Simulation summary

DFT (LDA) gives BiSbNb2O8 in P-1 (remark: doubtful: it includes the strain energy of another functional's geometry) an energy of formation of -2.4 eV per atom.
DFT-PBEsol gives In3B2As5 in No. 44 an energy of formation of 0.1 eV per atom.
DFT-PBEsol gives In2TeS4 in No. 87 an energy of formation of -0.4 eV per atom.
vdW-DF3-opt1 gives ordered AgAuTe0.5Se0.5 in No. 35 an energy of formation of 0.0 eV per atom.
r²SCAN+rVV10 gives NiAgIn4 in No. 123 an energy of formation of -0.1 eV per atom.
DFT-r2SCAN predicts that W3Mn in No. 65 has an energy of formation of 0.1 eV per atom.
optB88-vdW gives Hf3Ru6In2Ga in No. 71 (remark: doubtful: it includes the strain energy of another functional's geometry) an energy of formation of -0.5 eV per atom.
DFT-HSE06 gives AgAuSn in R-3m (remark: doubtful: it includes the strain energy of another functional's geometry) an energy of formation of 0.0 eV per atom.
MACE-MPA-0+D3(BJ) (machine-learned potential) predicts that ordered AuAlS1.5Se0.5 in No. 5 has an energy of formation of -0.6 eV per atom.
optPBE-vdW gives Ti2AlSiGe in No. 44 an energy of formation of -0.4 eV per atom.
DFT (LDA) predicts that MgGa2Te4 in No. 111 has an energy of formation of -0.4 eV per atom.
DFT-HSE06 gives Mg3Hg3S4Te2 in P3m1 an energy of formation of -0.7 eV per atom.
DFT (LDA) predicts that Ag6BiSb in Pmm2 has an energy of formation of 0.1 eV per atom.
DFT-r2SCAN predicts that ordered Mg0.2Zn0.8O in No. 119 has an energy of formation of -1.9 eV per atom.
vdW-DF3-opt2 predicts that Zr3In3Al2 in No. 189 has an energy of formation of -0.3 eV per atom.
DFT-PBEsol predicts that Rb2CaMgF6 in No. 225 has an energy of formation of -3.4 eV per atom.
DFT-PBEsol predicts that ordered Mg0.2Cd0.8Te0.4S0.6 in No. 8 has an energy of formation of -0.6 eV per atom.
r²SCAN+rVV10 predicts that Sc2Se3 in No. 12 (remark: doubtful: it includes the strain energy of another functional's geometry) has an energy of formation of -2.0 eV per atom.
r²SCAN+SOC gives ordered Ag2PtIn0.5Al0.5 in No. 187 an energy of formation of -0.2 eV per atom.
PET-OMAD-S (machine-learned potential) predicts that Y3IrAg2 in P-3m1 has an energy of formation of -0.5 eV per atom.
DFT-PBEsol gives ZnV2O6 in No. 5 (remark: doubtful: this method may have relaxed the cell to another structure than the given one) an energy of formation of -2.2 eV per atom.
vdW-DF-cx predicts that YHTeSe in No. 6 has an energy of formation of -1.0 eV per atom.
DFT (LDA) predicts that CaMgS2 in P4/mmm has an energy of formation of -1.9 eV per atom.
DFT-r2SCAN predicts that Ba2CaSeO6 in No. 225 has an energy of formation of -2.4 eV per atom.
DFT-r2SCAN gives InGaAlAs3 in No. 8 an energy of formation of -0.5 eV per atom.
DFT-r2SCAN gives AgSeF6 in No. 225 an energy of formation of -1.6 eV per atom.
DFT-PBEsol gives Au2SnSSe2 in No. 36 an energy of formation of -0.1 eV per atom.
DFT-r2SCAN gives Rb2NaRhI2Br4 in C2/m an energy of formation of -1.4 eV per atom.
optB88-vdW gives Ta2MoGa in No. 123 an energy of formation of -0.1 eV per atom.
DFT-PBEsol gives CaYC4 in No. 65 an energy of formation of -0.1 eV per atom.
PET-MAD-S 1.6 (machine-learned potential) gives Ta3RuN4 in No. 187 an energy of formation of -0.8 eV per atom.
DFT-PBEsol gives VMoIr6 in No. 225 an energy of formation of -0.4 eV per atom.